compound; space group; system; theory; result; expt.
GeVCSn; P3m1; -; GGA-PBEsol; "density 5.951 g/cm3; mean nearest-neighbour (NN) spacing 2.120 angstrom; unit cell dimension a 3.423 angstrom; cell parameter along the c axis 6.992 angstrom; average V-site bond length (first coordination sphere) 1.908 angstrom"; -
fcc zirconium; -; -; r²SCAN; "density 6.479 g/cm3; mean nearest-neighbour (NN) spacing 3.210 angstrom; unit cell dimension a 4.539 angstrom; shortest Zr–X distance (X any atom) 3.210 angstrom"; Zr (hexagonal, P63/mmc): density = 6.49 g/cm³
NbZrTi2Si4; Pm; -; GGA-PBEsol; "density 5.287 g/cm3; mean nearest-neighbour (NN) spacing 2.505 angstrom; unit cell dimension a 5.072 angstrom; unit cell dimension b 3.676 angstrom; cell parameter along the c axis 6.606 angstrom; lattice parameter β (conventional cell) 90.67 degrees"; -
tantalum niobium titanium carbide Ta₃Nb₄TiC₄; P3m1; -; GGA-PBEsol; "density 10.29 g/cm3; mean nearest-neighbour (NN) spacing 2.170 angstrom; unit cell dimension a 3.092 angstrom; cell parameter along the c axis 19.70 angstrom; avg. NN distance at the Ti site (3 neighbors) 2.139 angstrom"; -
manganese aluminum titanium oxide MnAl₂TiO₆; R3; -; GGA-PBEsol; "density 4.393 g/cm3; mean nearest-neighbour (NN) spacing 1.894 angstrom; unit cell dimension a 4.950 angstrom; cell parameter along the c axis 13.51 angstrom; avg. NN distance at the Al site (6 neighbors) 1.921 angstrom"; -
barium yttrium niobate; P4/mmm; ordering with P4/mmm symmetry, 67% of pairs unlike; GGA-PBE; "density 5.906 g/cm3; mean nearest-neighbour (NN) spacing 2.232 angstrom"; Ba2YNbO6 (Fm-3m): density = 6.11 g/cm³
CuC₂N₂Se₂; P1̄; -; PBE+D3(BJ); "density 3.518 g/cm3; mean nearest-neighbour (NN) spacing 1.452 angstrom; unit cell dimension a 3.938 angstrom; unit cell dimension b 5.617 angstrom; cell parameter along the c axis 6.229 angstrom; average Se-site bond length (first coordination sphere) 1.794 angstrom"; -
wurtzite zinc monoselenide; -; -; r2SCAN+D3(BJ); "density 5.356 g/cm3; mean nearest-neighbour (NN) spacing 2.440 angstrom; unit cell dimension a 3.977 angstrom; cell parameter along the c axis 6.536 angstrom; shortest Zn–X distance (X any atom) 2.440 angstrom"; density = 5.266 g/cm³ (wurtzite), a = 4, c = 6.54 Å (hexagonal)